Simulation summary

BN (space group F-43m, No. 216), complex of a substitutional magnesium impurity at the boron site and a vacant boron site, charge -1, spin 1/2, about C1 symmetry, nucleus: N with 3 B at 1.48 to 1.51 Å, 2.8 Å from the atom with the most spin by HSE06 hybrid DFT (remark: the ground state is unsure) → ¹⁴N isotropic hyperfine coupling constant 22.8 MHz, dipolar hyperfine coupling T of ¹⁴N (A∥ = A_iso + 2T) 9.97 MHz, e²Qq/h (¹⁴N) -1.68 MHz, η_EFG 0.15, local spin population from Voronoi analysis 0.179 electrons, Ns↑ − Ns↓ in the atom's PAW sphere 0.010 electrons
AlN, complex of a substitutional lithium impurity at the aluminum site and a substitutional scandium impurity at the aluminum site, charge 0, spin 1, about Cs symmetry, nucleus: N with 4 Al at 1.88 to 1.90 Å, 2.92 Å from the atom with the most spin, mean of 2 alike by DD-PBE0 on HSE06 geometries → ¹⁴N isotropic hyperfine coupling constant 1.31 MHz, dipolar hyperfine coupling T of ¹⁴N (A∥ = A_iso + 2T) 1.15 MHz, e²Qq/h (¹⁴N) 0.10 MHz, local spin population from Voronoi analysis 0.039 electrons
wurtzite GaN (space group P63mc), F on N's site next to P on N's site, charge +1, spin 1/2, about C1 symmetry, nucleus: N with 4 Ga at 1.92 to 1.96 Å, 3.43 Å from the atom with the most spin, mean of 2 alike by HSE06 hybrid DFT (remark: this charge is never the stable one) → ¹⁴N isotropic hyperfine coupling constant 19.1 MHz, dipolar hyperfine coupling T of ¹⁴N (A∥ = A_iso + 2T) 2.84 MHz, local spin population from Voronoi analysis 0.061 electrons, Ns↑ − Ns↓ in the atom's PAW sphere 0.007 electrons, local p-channel spin population (PAW-sphere projection) 0.036 electrons